Q: What does DFT (LDA) give for bismuth replacing titanium (site 1 of 2) in WTi3O8 (Cmmm, No. 65) (site fraction 1/6)?
A: The density of states within about 0.4 eV of the Fermi energy is 0.422 states/eV per atom, the degree of spin polarisation around EF is 6.54 %, the total magnetization of the cell is 0.612 μB and the largest on-site spin moment is 0.296 μB.

Task: estimate the PBE+rVV10L result for Ti2InN MAX phase.
Answer: density of states within about 0.4 eV of the Fermi energy 0.522 states/eV per atom

Q: What does DFT-PBEsol give for Sb substituting for Si (site 1 of 3) in NbSiC2 (P3m1) (1 in 9)?
A: The density of states within about 0.4 eV of the Fermi energy is 0.365 states/eV per atom.

Q: What does DFT (LDA) give for magnesium replacing silver in NaAgSc2Te2Se2 (P4/mmm, No. 123) (site fraction 1/4)?
A: The density of states within about 0.4 eV of the Fermi energy is 0.272 states/eV per atom.